HSE predicts that NaAl(SO4)2 (C2/m) has a net magnetic moment μ of 0.0 μ_B/atom.